Computed values

Formula	System	Method	Remark	ε∞ (mean)
Dy-doped tetragonal (P42/nmc) HfO2 with Dy on 12.5% of cation sites and compensating vacancies on 3.12% of O sites	cell and ions relaxed to zero stress, single Hf28Dy4O62 SQS cell	DFT (PBEsol)	not checked against measurements; the tetragonal cell is distorted, and is tetragonal only on average; the cell is held, and may deform if free	5.05
tetragonal (P42/nmc) ZrO2 with Ti on 6.25% of the cation sites	clamped to the polar phase's (111) plane at +2% biaxial strain, in its own lowest orientation, one quasi-random Zr30Ti2O64 cell	DFT (PBEsol)	not checked against measurements; the tetragonal cell is distorted, and is tetragonal only on average	5.58
tetragonal (P42/nmc) ZrO2 with Ni on 6.25% of the cation sites and compensating vacancies on 3.12% of the O sites	stress-free, one quasi-random Zr30Ni2O62 cell	DFT (PBEsol)	not checked against measurements	5.61
layer-doped t-HfO2 (P42/nmc, Sr cation fraction 6.25%, adjacent cation planes parallel to the polar phase's ac plane filled in succession, charge compensated by vacancies on 3.12% of the O sublattice)	supercell of Hf30Sr2O62, σij = 0 for all components	DFT (r2SCAN)	not checked against measurements; the tetragonal cell is distorted, and is tetragonal only on average	4.63
tetragonal (P42/nmc) Hf0.5Zr0.5O2 with Yb on 6.25% of the cation sites and compensating vacancies on 1.56% of the O sites	stress-free, one quasi-random Hf15Zr15Yb2O63 cell	DFT (r2SCAN)	not checked against measurements	4.85
Zn-doped tetragonal (P42/nmc) ZrO2 with Zn on 3.12% of cation sites and compensating vacancies on 1.56% of O sites	epitaxially strained to the (111) plane of the polar phase at 0% biaxial strain, in its own lowest-energy orientation, single Zr31ZnO63 SQS	DFT (LDA)	not checked against measurements	5.53
iron-doped Hf0.5Zr0.5O2 in the polar Pca2_1 phase, Fe on 12.5% of cation sites with compensating V_O on 3.12% of O sites	cell and ions relaxed to zero stress, single Hf14Zr14Fe4O62 SQS cell	DFT (PBEsol)	not checked against measurements	5.60
P42/nmc Hf0.5Zr0.5O2 containing 6.25 cation% La, compensating O vacancies on 1.56% and further uncompensated O vacancies on 3.12% of the O sites	cell and ions relaxed to zero stress, single Hf15Zr15La2O61 SQS cell	hybrid DFT (HSE06)	not checked against measurements; the tetragonal cell is distorted, and is tetragonal only on average	4.88